DFT results

When the intermediate in the aqueous oxidation of the Si-Ge bond of SiH(GeH3)(OH)-GeH3 (a cluster model of SiGe) by peracetic acid with HF (3 further explicit waters, etchant at 1 mol/L, its parts already together, multistep oxidation; at this point: adduct) is calculated with ωB97M-V/SMD//B3LYP-D4, the Wiberg bond order (WBO) of the silicon–germanium bond to the leaving group is 0.87, the IAO charge on the central Si atom is 0.86 e and the IAO atomic charge on the departing Ge atom is 0.15 e.
When the second transition state in the aqueous oxidation of the Si-Ge bond of SiH(OH)2-GeH3 (a cluster model of SiGe) by H2O2 with HF (3 further explicit waters, etchant at 1 mol/L, its parts already together, multistep oxidation; at this point: H transfer) is calculated with ωB97M-V/SMD//B3LYP-D4, the Wiberg bond order (WBO) of the silicon–germanium bond to the leaving group is 0.86, the IAO charge on the central Si atom is 1.29 e and the IAO atomic charge on the departing Ge atom is 0.11 e.
When the first activated complex in the rupture of the Si–Ge linkage of Si(GeH3)3-GeH3 (cluster representing SiGe) by H2O with the participation of NH3 in the aqueous phase (3 further explicit waters, etchant at 1 mol/L, associative path; at this point: Si-O forms and H transfer) is calculated with ωB97M-V/SMD//B3LYP-D4, the Wiberg bond order (WBO) of the silicon–germanium bond to the leaving group is 0.96, the IAO charge on the central Si atom is 0.20 e, the IAO atomic charge on the departing Ge atom is 0.24 e and the WBI(Si–O, forming) is 0.19.